Simulation summary

## periodic bulk crystal of HfF4 in C2/c, etch reaction HfF4(s) + 3 HI(g) → HfFI3(g) + 3 HF(g)
r²SCAN+rVV10 results
overall reaction energy per atom removed: 3.70 eV

## Si(111), with one H on each top Si atom, N atom (in F2N; bonded to 2 F, and to Si of the surface) of reacted NF3 (split into F2N (on Si) and F (on Si)), coverage 0.87 per nm²
r²SCAN ΔSCF on r²SCAN+rVV10 geometries results
remark: not checked against measurements; other products may be lower
initial-state part of the N 1s shift (relative to N bonded to 3 F in gaseous NF3): -4.47 eV

## TS of the ligand exchange SiCl4(g) + AlH3(g) → SiHCl3(g) + AlH2Cl(g), singlet path, step 2 of 2
ωB97X-D3(BJ) results
Al-Cl distance (bond that the reaction forms): 2.24 Å
Al-Cl Mayer bond order (bond that the reaction forms): 0.71

## amorphous In-Ga-Zn oxide (In:Ga:Zn = 4:2:3), O atom (bonded to 3 In and 1 Ga; 3.06 Å from the defect) at interstitial H (charge -1; as a hydroxyl; nearest metals Ga at 2.4 Å, Zn at 2.5 Å, Ga at 2.8 Å, Ga at 2.9 Å and In at 3.0 Å)
r2SCAN meta-GGA results
remark: not checked against measurements; a learned potential made the glass; it may ionize in a larger cell; metals trap two of the electrons, and in HSE06 such forms are almost never as stable as charge +1; includes a lasting rearrangement of the glass; without the cell's charged background, about 0.2 eV higher per unit of positive charge; with the core hole its sign may differ
initial-state O 1s binding-energy shift (relative to its element's mean in the defect-free film): -0.16 eV
initial-state O 1s binding-energy shift (relative to the same atom without the defect): -0.29 eV

## amorphous In-Ga-Zn oxide (In:Ga:Zn = 4:1:1), In atom (bonded to 6 O; 3.60 Å from the defect) at interstitial H (charge -1; as H on metal; nearest metals In at 1.9 Å, In at 2.1 Å, In at 2.9 Å, In at 3.0 Å and Zn at 3.4 Å)
r2SCAN meta-GGA results
remark: not checked against measurements; a learned potential made the glass; usually not the lowest form at this charge; without the cell's charged background, about 0.2 eV higher per unit of positive charge; with the core hole its sign may differ
initial-state In 1s binding-energy shift (relative to its element's mean in the defect-free film): -0.08 eV
initial-state In 1s binding-energy shift (relative to the same atom without the defect): -0.46 eV

## amorphous Al2O3 with 7.2 OH per 100 Å² of surface, reaction O-H* + BCl3 → O-BCl2* + HCl, 1.11 nm² cell
optB88-vdW//r²SCAN+rVV10 results
remark: not checked against measurements; one patch of a glass that a learned potential made; other bonds change too; the slab has a lower form
reaction energy (from the separated reactants to the adsorbed products): -1.66 eV
reaction energy (from the separated reactants to the separated products): -1.11 eV
desorption energy of the gaseous product: 0.55 eV

## In-Ga-Zn oxide (amorphous, 5:1:3 metal atomic ratio), Zn atom (bonded to 3 O; to 4 O without the defect; 2.32 Å from the defect) at an O vacancy holding one H (charge +1; as H on metal; the missing O was bonded to 1 Ga and 2 Zn; nearest metals Ga at 1.8 Å, Zn at 2.0 Å, Zn at 2.3 Å, Zn at 2.9 Å and Zn at 3.2 Å)
r2SCAN meta-GGA results
remark: not checked against measurements; a learned potential made the glass; without the cell's charged background, about 0.2 eV higher per unit of positive charge; with the core hole its sign may differ
initial-state Zn 1s binding-energy shift (relative to its element's mean in the defect-free film): 1.04 eV
initial-state Zn 1s binding-energy shift (relative to the same atom without the defect): 1.19 eV

## complexation reaction [MoF(OH)3(H2O)2] + HF ⇌ [MoF2(OH)2(H2O)2] + H2O in aqueous medium
ωB97M-V/SMD//B3LYP-D4 with no outer waters results
remark: not checked against measurements, and ωB97M-V/SMD's mean absolute error on binding constants is 8.1 log units
log10 of the equilibrium constant at 25 °C: 7.8
standard Gibbs energy of reaction at 25 °C: -44.6 kJ/mol

## B at the Σ5 (001) twist grain boundary in fcc Ir, one solute atom per 0.74 nm²
DFT (PBEsol) results
remark: the same calculation in r2SCAN missed its lab check
segregation energy from an interstitial site in bulk Ir (negative if bound) (most stable site): -1.49 eV

## amorphous phase of InGaZnO4 (3 K/ps quench), In atom (with a share of the trapped electrons; neighbours O at 2.14, 2.18 and 2.29 Å; nearest metal In at 2.84 Å; 3.81 Å from the defect) at an O vacancy holding one H (charge -1; as H on metal; the missing O was bonded to 1 In, 1 Ga and 2 Zn; nearest metals Zn at 1.6 Å, Zn at 1.9 Å, Ga at 2.2 Å, In at 2.6 Å and Ga at 3.0 Å)
HSE06 on r²SCAN geometries results
remark: such values missed their lab check, which had only other elements; a learned potential made the glass; metals trap two of the electrons, and in HSE06 such forms are almost never as stable as charge +1
quadrupole coupling C_Q of ¹¹⁵In: -340 MHz
field-gradient asymmetry η: 0.71

## a-Ga-Zn-O (cation ratio Ga:Zn = 1:2), Zn atom (neighbours O at 1.91, 1.91 and 2.02 Å; H at 1.71 Å; nearest metal Zn at 2.83 Å; 1.71 Å from the defect) at interstitial H (charge -1; as H on metal; nearest metals Zn at 1.7 Å, Zn at 1.7 Å, Zn at 2.8 Å, Ga at 2.8 Å and Zn at 3.1 Å)
LAK on r²SCAN geometries results
remark: such values missed their lab check; a learned potential made the glass; usually not the lowest form at this charge
quadrupole coupling C_Q of ⁶⁷Zn: -21.5 MHz
field-gradient asymmetry η: 0.46

## reaction Mo(HN(CH3)2)(N(CH3)2)3(NH)* → Mo(N(CH3)2)3(NH)* + HN(CH3)2* on Mo/N-terminated β-Mo2N(001)
harmonic transition-state theory on optB88-vdW//rev-vdW-DF2 results
remark: the same calculation in rev-vdW-DF2 missed its lab check on barriers; the barrier may be too low, as DFT didn't follow the whole path; a much lower path may exist; the saddle is mainly another motion than the bond's breaking
log10 of the forward rate constant in s⁻¹ (200 °C): -2.5
log10 of the forward rate constant in s⁻¹ (300 °C): 0.7
log10 of the forward rate constant in s⁻¹ (400 °C): 3.0
log10 of the backward rate constant in s⁻¹ (300 °C, per site at unit coverages): -10.5

## electron-induced dipolar dissociation of gaseous AlF2(NH2) into AlF2⁺ and NH2⁻
B2GP-PLYP-D3(BJ)//ωB97X-D3(BJ) results
remark: not checked against measurements
thermochemical threshold energy at 0 K: 12.59 eV

## methylated amorphous SiO2 (a model of SiOCH), with 2.8 Si-CH3 and 1.4 OH per nm², reaction O-H* + RuCpEt(CO)2 → O-RuEt(CO)2* + CpH (RuCpEt(CO)2 = dicarbonyl(cyclopentadienyl)(ethyl)ruthenium) at a full inhibitor layer of bis(dimethylamino)dimethylsilane (bound by SiMe2(NMe2)2 + H* → SiC4H12N* + C2H7N; 0.7 per nm²), 1.45 nm² cell
r²SCAN+rVV10 results
remark: one patch of a glass that a learned potential made; the slab may have a lower form
reacting H-C distance at the transition state: 1.30 Å
reacting Ru-O distance at the transition state: 2.12 Å
reacting O-H distance at the transition state: 1.33 Å
reacting Ru-C distance at the transition state (shortest of 5): 2.46 Å
reacting Ru-C distance at the transition state (longest of 5): 3.23 Å

## m-ZrO2 (space group P21/c) with substitutional V at 12.5% of cation sites and N at 6.25% of anion sites, stress-free, one quasi-random Zr28V4O60N4 cell
r²SCAN+rVV10 results
mean Born effective charge of V: 4.70 e
mean Born effective charge of Zr: 5.39 e
mean Born effective charge of O: -2.67 e
mean Born effective charge of N: -2.39 e

## In-Ga-Zn oxide (amorphous, 2:2:1 metal atomic ratio), O atom (bonded to 3 Ga at 1.84 to 1.98 Å), defect-free, quenched sample 7
r2SCAN meta-GGA results
remark: such values missed their lab check; a learned potential made the glass
quadrupole coupling C_Q of ¹⁷O: 4.74 MHz
field-gradient asymmetry η: 0.65

## B4 ZnO, bismuth atom occupying a zinc lattice site (BiZn), in its lowest form at each charge
r2SCAN meta-GGA results
remark: not checked against measurements
lowest principal value of the elastic dipole (positive if it expands the crystal) (charge +1, Fermi level at the valence band top): 13.7 eV
middle principal value of the elastic dipole (positive if it expands the crystal) (charge +1, Fermi level at the valence band top): 14.6 eV
highest principal value of the elastic dipole (positive if it expands the crystal) (charge +1, Fermi level at the valence band top): 14.6 eV

## monoclinic HfO2 in P21/c, Ca on Hf's site, charge -2
r2SCAN meta-GGA results
distance from Ca to O (the 4th nearest O): 2.32 Å
stretching force constant between Ca and O (the 4th nearest O): 2.5 eV/Å²
distance from Ca to O (the 5th to 6th nearest O): 2.35 Å
stretching force constant between Ca and O (the 5th to 6th nearest O): 2.1 eV/Å²
distance from Ca to O (the 7th nearest O): 2.39 Å
stretching force constant between Ca and O (the 7th nearest O): 1.4 eV/Å²

## CCC* + C* formation from the star isomer of C4* on the (110) surface of molybdenum, star-C4: three bare carbon atoms around a fourth
harmonic transition-state theory on optB88-vdW//rev-vdW-DF2 results
remark: the same calculation in rev-vdW-DF2 missed its lab check on barriers
log10 of the forward rate constant in s⁻¹ (200 °C): 10.3
log10 of the forward rate constant in s⁻¹ (300 °C): 10.9
log10 of the forward rate constant in s⁻¹ (400 °C): 11.2
log10 of the backward rate constant in s⁻¹ (300 °C, per site at unit coverages): -3.0

## amorphous Ga-Zn oxide (Ga:Zn = 1:1), Zn atom (neighbours O at 1.93, 1.94, 1.96 and 2.33 Å; nearest metal Zn at 2.89 Å; 2.58 Å from the defect) at interstitial H (charge +1; as a hydroxyl; nearest metals Ga at 2.4 Å, Ga at 2.6 Å, Zn at 2.6 Å, Zn at 2.6 Å and Zn at 2.6 Å)
r2SCAN meta-GGA results
remark: not checked against measurements; a learned potential made the glass; includes a lasting rearrangement of the glass; without the cell's charged background, about 0.2 eV higher per unit of positive charge; with the core hole its sign may differ
initial-state Zn 1s binding-energy shift (relative to its element's mean in the defect-free film): 0.80 eV
initial-state Zn 1s binding-energy shift (relative to the same atom without the defect): 0.49 eV

## the reaction RhCl3* + AlCl2* → AlCl3* + RhCl2* on Al/Rh-terminated RhAl(110)
optB88-vdW//rev-vdW-DF2 results
remark: the same calculation in rev-vdW-DF2 missed its lab check; the path may rise further; only an estimate, as no saddle converged
activation barrier from the separately adsorbed reactants: 0.36 eV

## c-In2O3, interstitial germanium diffusion, path: the lowest for long-range travel, charge +4
r2SCAN meta-GGA results
remark: depends on the cell's size; a rival form or path lies close; not checked against measurements
lowest principal value of the saddle's elastic dipole less the ground state's orientation average (positive if it expands the crystal): -20.5 eV
middle principal value of the saddle's elastic dipole less the ground state's orientation average (positive if it expands the crystal): 0.2 eV
highest principal value of the saddle's elastic dipole less the ground state's orientation average (positive if it expands the crystal): 6.9 eV

## wurtzite AlN in P63mc, vacancy of N, charge -2, spin 1/2, about Cs symmetry, nucleus: N with 4 Al at 1.86 to 1.95 Å, 3.51 Å from the atom with the most spin, mean of 2 alike
r²SCAN on HSE06 geometries results
quadrupole coupling eQVzz/h of ¹⁴N: -0.22 MHz
net spin on the atom (in its Voronoi cell): 0.059 electrons

## gaseous PbCl3⁻, singlet, anion of: lead trichloride
ωB97X-D3(BJ) results
harmonic wavenumber (mode 1 of 6 in ascending order): 82 cm-1
harmonic wavenumber (mode 2 of 6 in ascending order): 83 cm-1
harmonic wavenumber (mode 3 of 6 in ascending order): 93 cm-1
harmonic wavenumber (mode 4 of 6 in ascending order): 255 cm-1
harmonic wavenumber (mode 5 of 6 in ascending order): 256 cm-1
harmonic wavenumber (mode 6 of 6 in ascending order): 285 cm-1

## reaction Mo(OH)* + H* → Mo* + H2O* on Mo/Si-terminated tetragonal MoSi2(110)
RPBE//rev-vdW-DF2 results
remark: this method puts whole depositions too far uphill
reaction energy (each species adsorbed separately): 1.08 eV

## aqueous reaction Si(OH)2F-OH + HF2⁻ (Si–O bond scission), 3 further explicit waters, etchant at 1 mol/L, associative path
LC-ωPBE-D3(BJ)/SMD//B3LYP-D4 results
remark: this method missed its lab check
Gibbs energy of the product complex relative to the separated reactants (25 °C): -7.0 kJ/mol

## ordered Hf0.5Zr0.5O2 in Pc, missing hafnium atom (VHf), polar orthorhombic phase, Hf and Zr in alternate (001) planes, charge -3, spin 1/2, about C1 symmetry, nucleus: Zr with 7 O at 2.03 to 2.31 Å, 4.14 Å from the atom with the most spin
PBEsol on HSE06 geometries results
remark: this charge is never the stable one; the isotropic part is numerically unsure by about 3 MHz; the isotropic part lacks core polarization
isotropic ⁹¹Zr hyperfine coupling a: -17.0 MHz

## B-doped wurtzite Al0.75Sc0.25N with B on 8.33% of cation sites, (0001) film at +2% biaxial strain, one quasi-random Al32Sc12B4N48 cell, single domain
DFT (PBEsol) results
remark: not checked against measurements
elastic constant C11: 267 GPa
elastic constant C12: 122 GPa
elastic constant C13: 115 GPa
elastic constant C33: 172 GPa
elastic constant C44: 105 GPa

## WSi2 in I4/mmm, random distribution of tungsten vacancies, 5.8 per 100 lattice sites, or 17% of the W sites
LDA on PBEsol geometries results
density of states at the Fermi level: 0.14 states/(eV atom)

## GaN (space group P6_3mc) doped with 9.2×10²⁰ cm⁻³ of Se replacing 2.08% of the N atoms, periodic array of neutral dopants, at the undoped r2SCAN lattice, no spin-orbit coupling
LAK on r²SCAN geometries results
remark: the same calculation in HSE06 missed its lab check
theoretical change in the band gap on doping (between the host-like band edges): -0.003 eV

## rock-salt MgO, interstitial aluminum diffusion, path: the lowest for long-range travel, charge +3
r2SCAN meta-GGA results
remark: not checked against measurements
migration barrier at a hydrostatic volume change of -1.5%: 1.222 eV
migration barrier at a hydrostatic volume change of +1.5%: 1.215 eV
migration barrier at -2% biaxial strain in the (001) plane in the most favourable orientation: 1.133 eV
migration barrier at -1% strain under uniaxial stress along [110] in the most favourable orientation: 1.199 eV
migration barrier at +1% strain under uniaxial stress along [110] in the most favourable orientation: 1.206 eV

## reaction 1/2 [Al(N(CH3)2)3]2(g) + 1/3 [CuI]3(g) → Cu(s) + Al(N(CH3)2)2I(g) + CH3NCH2(g) + 1/2 H2(g)
RPBE//rev-vdW-DF2 results
remark: this method missed its lab check, putting depositions too far uphill
electronic reaction energy: 0.95 eV
reaction free energy with each gas at 1 bar (200 °C): -0.58 eV
reaction free energy with each gas at 1 bar (300 °C): -0.85 eV
reaction free energy with each gas at 1 bar (400 °C): -1.13 eV